Compound	Case	Functional	Remark	Total electron impact ionisation cross-section at 100 eV [Å²]	Total electron impact ionisation cross-section at 200 eV [Å²]	Total electron impact ionisation cross-section at 500 eV [Å²]	Total electron impact ionisation cross-section at 1000 eV [Å²]
gaseous MoO3	name: molybdenum trioxide	binary-encounter-Bethe (BEB) theory on G0W0 levels//ωB97X-D3(BJ)	not checked against measurements	9.26	7.96	4.99	3.11
gaseous AlCl2(OtBu)	name: (tert-butoxo)dichloroaluminium	binary-encounter-Bethe (BEB) theory on G0W0 levels//ωB97X-D3(BJ)	not checked against measurements	21.4	16.9	9.80	5.92
gaseous Ni(OAc)2	name: bis(acetato)nickel	binary-encounter-Bethe (BEB) theory on G0W0 levels//ωB97X-D3(BJ)	not checked against measurements; a ground state's spin is unsure	18.2	16.0	10.3	6.54
gaseous Sb(CF3)Cl2	name: dichloro(trifluoromethyl)antimony	binary-encounter-Bethe (BEB) theory on G0W0 levels//ωB97X-D3(BJ)	not checked against measurements	15.1	12.4	7.51	4.62